Within RPBE, the Σ11 (332)[1-10] symmetric tilt grain boundary in bcc Mo (pulled along its normal at 0 K with the lateral lattice held, 38-site bicrystal 4.5 Å across at its narrowest with boundaries 13 Å apart) (remark: not checked against measurements) is found to have an ITS change from bulk (same loading direction, primitive cell) of -39.3 %.